{"compound": "bilayer of WSSe (Se-W-S from the bottom) on WSe2 midway between AbA BcB and AbA CaC stacking", "system": "sites lettered from the bottom, anions in capitals, strained to a common lattice", "method": "rev-vdW-DF2", "remark": "not checked against measurements", "electrostatic potential of the top vacuum region relative to the bottom one [mV]": -710.5}
{"compound": "Y-doped wurtzite Al0.75Sc0.25N with Y on 16.7% of cation sites", "system": "(0001) film at +3% biaxial strain, one quasi-random Al28Sc12Y8N48 cell, uniform polarization reversal through the layered hexagonal structure", "method": "LDA", "spontaneous polarization P_s (half the switched charge along c) [μC/cm2]": 71.1}
{"compound": "an isolated pair of neutral Co and As atoms", "system": "lowest electronic state found, relative to the separate atoms", "method": "scalar-relativistic PBE0", "remark": "not checked against measurements", "V(r = 0.6 Å) [eV]": 780.1, "V(r = 0.7 Å) [eV]": 458.9, "V(r = 0.8 Å) [eV]": 273.5, "V(r = 0.9 Å) [eV]": 164.6, "V(r = 1 Å) [eV]": 98.25, "V(r = 1.1 Å) [eV]": 59.59}
{"compound": "amorphous In-Ga oxide (In:Ga = 1:5)", "system": "O atom (bonded to 1 In and 2 Ga; 3.80 Å from the defect) at an O vacancy holding one H (charge -1; as H on metal; the missing O was bonded to 3 Ga; nearest metals Ga at 2.1 Å, Ga at 2.2 Å, Ga at 2.3 Å, Ga at 3.1 Å and Ga at 3.7 Å)", "method": "LAK on r²SCAN geometries", "remark": "such values missed their lab check; a learned potential made the glass; metals trap two of the electrons, and in HSE06 such forms are almost never as stable as charge +1; includes a lasting rearrangement of the glass", "C_Q (e²qQ/h) of ¹⁷O [MHz]": 3.48}
{"compound": "Ga2O3 in the amorphous phase", "system": "Ga atom (neighbours O at 1.86, 1.92, 1.93 and 2.07 Å; H at 1.62 Å; nearest metal Ga at 2.95 Å; 1.62 Å from the defect) at an O vacancy holding one H (charge +1; as H on metal; the missing O was bonded to 3 Ga; nearest metals Ga at 1.7 Å, Ga at 2.0 Å, Ga at 2.0 Å, Ga at 2.9 Å and Ga at 3.1 Å)", "method": "LAK ΔSCF on r²SCAN geometries", "remark": "not checked against measurements; a learned potential made the glass; without the cell's charged background, about 0.2 eV higher per unit of positive charge", "Ga 2p XPS binding energy shift vs. the mean over Ga atoms in the defect-free film [eV]": 0.21}
{"compound": "M-phase (P21/c) Hf0.5Zr0.5O2 (-111) film with 8 layers of metal ions and vacuum on both sides", "system": "Hf and Zr in alternate planes, with 4 H2O taken up on each face per 44 Å² cell", "method": "r²SCAN+rVV10", "remark": "not checked against measurements; some molecules are loosely bound and turn easily; sensitive to the arrangement of H", "average metal–oxygen bond distance for O bonded to 3 cations on the side with the lower vacuum level [Å]": 2.13, "mean Bader (AIM) charge per O atom bonded to 3 cations at the face whose vacuum level lies lower [e]": -1.32, "average metal–oxygen bond distance for O bonded to 4 cations on the side with the lower vacuum level [Å]": 2.18, "mean Bader (AIM) charge per O atom bonded to 4 cations at the face whose vacuum level lies lower [e]": -1.35, "average bond length of OH bonded to 1 cation on the surface with the lower vacuum level [Å]": 2.14, "average OH Bader charge on the termination with the lower vacuum level (species bound to 1 cation) [e]": -0.69}
{"compound": "dried non-crystalline SiO2 with strained, surface-exposed Si and free OH at an areal density of 1.4 nm⁻²", "system": "C atom (in C4H10O3P; bonded to 2 H and 2 C; C-C 1.52 Å) of reacted BuPO3H2 (split into C4H10O3P (on Si) and H (on O)), coverage 0.69 per nm²", "method": "HSE06 ΔSCF on r²SCAN+rVV10 geometries", "remark": "not checked against measurements; one small patch, and a learned potential made the glass; the surface is metastable, as it has a lower form; other products may be lower", "core-level C 1s binding-energy shift (relative to C bonded to 2 H and 2 C in gaseous BuPO3H2, 1.52 and 1.52 Å from its heavy neighbours) [eV]": 0.01}
{"compound": "amorphous In-Ga-Zn-O (In:Ga:Zn = 1:4:1)", "system": "In atom (neighbours O at 2.10, 2.13, 2.14, 2.15 and 2.18 Å; nearest metal Ga at 2.98 Å; 7.6 Å from the defect) at an O vacancy holding one H (charge 0; as H on metal; the missing O was bonded to 1 In, 1 Ga and 2 Zn; nearest metals Zn at 1.7 Å, Zn at 1.9 Å, Ga at 2.2 Å, In at 2.4 Å and Ga at 3.5 Å)", "method": "LAK on r²SCAN geometries", "remark": "not checked against measurements; a learned potential made the glass; the isotropic part lacks core polarization; this form is never the stable one in HSE06", "isotropic hyperfine parameter a for In-115 [MHz]": 65.4, "principal value of A(¹¹⁵In) with the smallest magnitude [MHz]": 62.5, "intermediate-magnitude principal value of the ¹¹⁵In hyperfine tensor [MHz]": 63.4, "largest-magnitude principal value of the ¹¹⁵In hyperfine tensor [MHz]": 70.3}
{"compound": "Rh adatom on free-standing 1L 1H-TaS2 with one top-face S atom exchanged for O", "system": "where it lands from above", "method": "rev-vdW-DF2", "net atomic charge of Rh from Bader analysis [e]": 0.08, "atomic moment of rhodium by Hirshfeld analysis [Bohr magnetons]": 0.00, "total magnetic moment [Bohr magnetons]": 0, "shortest Rh–O distance d_min [Å]": 2.11, "shortest Rh–S distance d_min [Å]": 2.25, "shortest Rh–Ta distance d_min [Å]": 2.69}
{"compound": "trisilylamine adsorbed on bare Rh(111)", "system": "coverage 1.01 per nm², reacted: split into Si3NH3 (on Rh) and 6 × H (on Rh), 6 Si-H bonds opened", "method": "rev-vdW-DF2", "d_min(Si_ads-Rh_surf) [Å]": 2.31}
{"compound": "HfCp(NMe2)3 adsorbed on fluorinated monoclinic HfO2(001), with 7.6 bridging F per nm²", "system": "coverage 0.95 per nm², intact", "method": "r²SCAN+rVV10", "remark": "not checked against measurements; one of several forms of this termination; the surface is metastable, as it has a lower form", "adsorption energy, defined as E(adsorbate/surface) − E(surface) − E(free adsorbate) [eV]": -2.31}
{"compound": "splitting of GeF3-OSiH3 (model cluster for the oxide of SiGe) at its Ge–O bond with HF2⁻ as the etchant in aqueous medium", "system": "3 further explicit waters, etchant at 1 mol/L, an alternative to the lowest path found, associative path", "method": "ωB97M-V/C-PCM//B3LYP-D4", "remark": "this method missed its lab check; rough, as a constrained structure stands in for a saddle", "activation free energy at 25 °C (largest rise from the reactants or any earlier minimum) [kJ/mol]": 40.1}
{"compound": "stepped Si(001)-2x1:Cl surface, SB steps, rebonded edge structure", "system": "reaction GeH4(g) + Cl* → GeH3* + HCl(g) (exchange with a surface group; the two bonds swap partners) at a surface Si atom that is rebonded to a step, 4.73 nm² cell", "method": "transition-state theory on HSE06-D3(BJ)//r²SCAN+rVV10", "remark": "not checked against measurements", "log10(rate/s⁻¹) per free site from the gas at 1 Torr, 400 °C": -7.5, "log10(rate/s⁻¹) per free site from the gas at 1 Torr, 600 °C": -4.9, "log10(rate/s⁻¹) per free site from the gas at 1 Torr, 800 °C": -3.3, "log10(rate/s⁻¹) per free site from the gas at 1 Torr, 1000 °C": -2.1, "log10 of the rate coefficient in s⁻¹ for crossing the barrier out of the adsorbed state at 400 °C": -0.1, "log10 of the rate coefficient in s⁻¹ for crossing the barrier out of the adsorbed state at 600 °C": 2.8}
{"compound": "clean Ir(111)", "system": "F atom (bonded to Ir of the surface; one of 2 alike) of reacted F2 (split into 2 × F (on Ir)), coverage 0.98 per nm²", "method": "r²SCAN ΔSCF on r²SCAN+rVV10 geometries", "remark": "its lab check passed, but had no case like this; other products may be lower", "F 1s BE (vs. E_F, one-point calibration to experiment) [eV]": 681.72}
{"compound": "surface reaction Ir(CH2CHCH2)* → Ir(CH2CCH2)* + H* on the Si-terminated IrSi(011) surface (axes b < a < c)", "method": "harmonic transition-state theory on r²SCAN+rVV10//rev-vdW-DF2", "remark": "the same calculation in rev-vdW-DF2 missed its lab check on barriers; the barrier may be too low, as DFT didn't follow the whole path", "log10 of the forward rate coefficient in s⁻¹ at 200 °C": 0.4, "log10 of the forward rate coefficient in s⁻¹ at 300 °C": 2.5, "log10 of the forward rate coefficient in s⁻¹ at 400 °C": 4.0, "log10 of the reverse rate coefficient in s⁻¹ per surface site at 300 °C, for unit coverages of the reacting species": 7.9}
{"compound": "C15 ZrMo2", "system": "r2SCAN structure", "method": "r²SCAN + Boltzmann transport with a constant mean free path", "remark": "not checked against measurements", "three-axis average of the transverse orbital MR at a field-mean free path product of 100 T nm [%]": 0.51, "three-axis average of the transverse orbital MR at a field-mean free path product of 1000 T nm [%]": 23, "longitudinal orbital magnetoresistance Δρ/ρ at Bℓ = 100 T nm, averaged over three axes [%]": 0.13, "longitudinal orbital magnetoresistance Δρ/ρ at Bℓ = 1000 T nm, averaged over three axes [%]": 4.6}